We ran HISS on zinc-blende indium antimonide (space group F-43m) (-2% uniaxial strain parallel to [110]) and found that its calculated bandgap is 0.70 eV. In the lab, unstrained InSb (ZnS type, F-43m) shows a band gap of 0.17 eV (298 K). When BaCuSn3 (space group I4mm) is calculated with MACE-MPA-0 (machine-learned potential), the formation energy per atom is -0.40 eV per atom. We ran DFT (PBEsol) on ZrNbRu (space group I4mm) and found that its elastic stiffness coefficient c13 is 133.5 GPa, its elastic stiffness coefficient c33 is 264.1 GPa, its elastic stiffness coefficient c44 is 88.69 GPa, its ν_VRH is 0.307, its aggregate compressional wave velocity V_P is 5.755 km/s and its polycrystalline transverse sound velocity is 3.037 km/s. When Pb6S2Te3Se (space group Cm) is calculated with DFT (PBEsol), the polycrystalline transverse sound velocity is 1.858 km/s and the Debye temperature (elastic) is 198.3 K. We ran hybrid DFT (HSE06) on NaLiCu2Br4 (space group I222) and found that its formation energy per atom is -1.09 eV per atom. When sodium chloride (space group P42/mnm) is calculated with DFT (r2SCAN), the ω_max(Γ) of the simulation cell is 223.9 cm⁻¹. We ran DFT (PBEsol) on NiSn2 (space group R-3m) (fixed AuSn2 cell) (remark: doubtful) and found that its average v_F is 7.495 10⁵ m/s. We ran DFT (LDA) on Hf2RuRh (space group Fm-3m) and found that its volume is 16.2 A^3/atom.